Simulation summary

Formula; Symmetry; System; Functional; Remark; Result
scandium manganese sulfide (Sc2MnS4); C2/m; Cu dopant on a Mn site, substituted fraction x = 1/4; r²SCAN+rVV10; -; "net magnetic moment of the simulation cell (spin only) 4.051 μB; largest on-site spin moment 4.345 μB"
Cu2ZnSnSe4; I-42m; Co substituting for Cu, 1 in 8; DFT-r2SCAN; doubtful: the moment doesn't fit the electron count, so bands are partly filled on this k-mesh; "net magnetic moment of the simulation cell (spin only) 2.491 μB; largest on-site spin moment 2.264 μB"
MnLiPO5; P-1; Ge dopant on a P site, substituted fraction x = 1/4; r²SCAN+rVV10; -; "net magnetic moment of the simulation cell (spin only) 1 μB; largest on-site spin moment 2.442 μB"
Eu2Sn2O7; Fd-3m; neutral O vacancy (next to 4 Eu), 44-atom cell; HSEsol; -; "net magnetic moment of the simulation cell (spin only) 50 μB; largest on-site spin moment 6.207 μB"
I (iodine); Cmcm; substitutional Te atom (site 2 of 2), substituted fraction x = 1/32; PBEsol+D3(BJ); -; "net magnetic moment of the simulation cell (spin only) 0.997 μB; largest on-site spin moment 0.245 μB"
SiO2 (silicon dioxide); P6322; Zn dopant on a Si site, substituted fraction x = 1/12; DFT-r2SCAN; -; "net magnetic moment of the simulation cell (spin only) 2 μB; largest on-site spin moment 0.364 μB"
NiGaAlO4; Imma; Sn substituting for Ga, 1 in 4; HLE17; "not the ground state; doubtful"; net magnetic moment of the simulation cell (spin only) 7.069 μB
alpha-PbO2-type stannic oxide; -; Li dopant on a Sn site, substituted fraction x = 1/16; DFT-PBEsol; -; "net magnetic moment of the simulation cell (spin only) 3 μB; largest on-site spin moment 0.452 μB"